Computed values

Within r²SCAN+rVV10, Cs2 Cu1 Li1 Te2 in Ibam, #72 is found to have a shear modulus G of 10 GPa and a Young's modulus E of 27 GPa.